N-site Ge (Ge_N) (site 1 of 2) in AgC4N3 in Ima2, orthorhombic (1 out of 12) was studied in r2SCAN+D3(BJ)-ATM, where its substitution energy equals 2.9 eV.
Sn-site Al (Al_Sn) (site 1 of 3) in Sr2Cu3ZnSn4 in C222, orthorhombic (1 out of 12) was studied in vdW-DF3-opt1 (remark: doubtful: it includes the strain energy of another functional's geometry), where its substitution energy equals 0.1 eV.
Within MACE-MPA-0 (machine-learned potential), V8Au in I4/mmm, tetragonal is found to have a volume of 14 Å³/atom.
A neutral In antisite on the Ag site (In_Ag) (site 3 of 3) in Au5Ag3In6Sn2 in Pmm2, orthorhombic (32-atom simulation cell) was studied in DFT-PBEsol, where its density of states within about 0.4 eV of the Fermi level equals 0.308 states/eV per atom.
O-site P (P_O) (site 1 of 3) in Ba2Lu2O5 in Ima2, orthorhombic (1 out of 20) was studied in DFT-PBEsol (remark: doubtful: it relaxed to a cell whose proportions differ from the given one's by over 8%), where its net spin moment of the cell equals 1 μB and its largest spin moment on one atom equals 0.478 μB.
Within DFT-PBEsol, neutral interstitial He (He_i) in MgIn4Ga4 in I4/mmm, tetragonal (27-atom simulation cell) (remark: doubtful) is found to have a density of states within about 0.4 eV of the Fermi level of 0.377 states/eV per atom.
Te-site Br (Br_Te) (site 4 of 4) in Sn4AsTe7 in P-3m1, trigonal (1 out of 21) was studied in DFT-r2SCAN (remark: doubtful: it includes the strain energy of another functional's geometry), where its substitution energy equals -0.9 eV.
Within DFT-r2SCAN, a neutral Hg interstitial in Cd3Hg3SeTe5 in P3m1 (36-atom cell, from the pure elements) is found to have a formation energy of 0.9 eV.
Within DFT-r2SCAN, Hf4Al2S in P-1 is found to have a volume of 19 Å³/atom.
Within DFT-r2SCAN, a neutral native Fe interstitial (Fe_i) in KFeCr2O8 in C2/m, monoclinic (36-atom simulation cell) (remark: not the ground state; doubtful) is found to have a net spin moment of the cell of 17 μB and a largest spin moment on one atom of 3.850 μB.
Tl-site Hg (Hg_Tl) in Tl3TaS3Se in R3m, rhombohedral (1 out of 12) was studied in DFT-PBEsol, where its net spin moment of the cell equals 0.994 μB and its largest spin moment on one atom equals 0.271 μB.
Within DFT-r2SCAN, Lu substituting for V in VPd3 in Pm-3m (1 in 8) (remark: doubtful) is found to have a substitution energy of -2.5 eV.
GeTe in Fmmm, orthorhombic was studied in DFT-HSE06, where its density of states within about 0.4 eV of the Fermi level equals 0.192 states/eV per atom.
Within DFT-r2SCAN, a neutral Ti vacancy (site 2 of 5) in Ti5Cu3Al2 in P3m1 (40-atom cell) is found to have a mean outward shift of the defect site's first shell of neighbours of -0.055 Å and a largest shift of a host atom of 0.174 Å.
the (100) Li2BaGeO4 surface in I-42m, tetragonal (5.4 Å thin film) was studied in DFT-PBEsol, where its surface energy equals 0.8 J/m2.
the (110) Sn3AsTe2 surface in I4/mmm, tetragonal (6.1 Å thin film) was studied in DFT (LDA), where its surface energy equals 0.3 J/m2.